Crystal, System, Functional, Remark, Result
bilayer of H-MoSTe (Te-Mo-S from the bottom) on H-MoSTe (S-Mo-Te from the bottom) in AbA BaB stacking, "sites lettered from the bottom, anions in capitals", rev-vdW-DF2 with spin-orbit coupling, not checked against measurements, theoretical energy gap 0.88 eV
amorphous In-Ga oxide (In:Ga = 1:1), "Ga atom (neighbours O at 1.87, 1.88, 1.88, 1.93 and 2.11 Å; nearest metal Ga at 3.12 Å; 5.09 Å from the defect) at an O vacancy with one H 3.4 Å away (charge 0; as H on metal; the missing O was bonded to 3 In and 1 Ga; the metals nearest to the vacant site are In at 1.6 Å, Ga at 2.2 Å, In at 2.3 Å, In at 3.3 Å and Ga at 3.6 Å)", r2SCAN, not checked against measurements; a learned potential made the glass; this method's Ga and In couplings were 30 to 70% too small in two measured radicals; the isotropic part lacks core polarization; this form is never the stable one in HSE06, ⁶⁹Ga isotropic HFC constant 26.6 MHz; smallest-magnitude ⁶⁹Ga A-tensor principal value 24.6 MHz; ⁶⁹Ga hyperfine principal value (intermediate in magnitude) 25.0 MHz; principal value of A(⁶⁹Ga) with the largest magnitude 30.2 MHz